With PBEsol on HSE06 geometries, we obtain for the complex formed by substitutional F on the O site and substitutional Zr on the Hf site in polar orthorhombic hafnium oxide [Pca2_1] (charge 0, spin 1/2, on the O site with 3 Hf at a mean 2.10 Å, about C1 symmetry, nucleus: O with 2 Hf at 2.01 to 2.09 Å and 1 Zr at 2.20 Å, 2.2 Å from the atom with the most spin) (remark: the electron may be partly the host's own) a ¹⁷O Fermi contact term of -3.87 MHz, an anisotropic ¹⁷O hyperfine coupling constant b (A∥ = a + 2b) of -4.18 MHz, a CQ(¹⁷O) of 1.57 MHz and a spin density integrated over the atom's Voronoi cell of 0.056 electrons.
Calculations on Ag on Zr's site in monoclinic ZrO2 [P21/c] (charge 0, spin 1/2, about C1 symmetry, nucleus: O with 1 Ag at 1.98 Å and 2 Zr at 2.10 to 2.15 Å, 2.77 Å from the atom with the most spin) with r2SCAN on HSE06 geometries (remark: a lower, rearranged state exists; in a test radical the isotropic part was over 25% off the all-electron value) yield a ¹⁷O Fermi contact term of -7.49 MHz and an anisotropic ¹⁷O hyperfine coupling constant b (A∥ = a + 2b) of -4.40 MHz.
With PBEsol on HSE06 geometries, we obtain for the complex formed by substitutional Hf on the Al site and an O vacancy in α-alumina (charge -1, spin 1, about C1 symmetry, nucleus: O with 4 Al at 1.85 to 2.08 Å, 3.24 Å from the atom with the most spin) (remark: the ground state is unsure) a ¹⁷O Fermi contact term of -19.5 MHz, an anisotropic ¹⁷O hyperfine coupling constant b (A∥ = a + 2b) of -2.89 MHz, a CQ(¹⁷O) of 2.11 MHz and a spin density integrated over the atom's Voronoi cell of 0.058 electrons.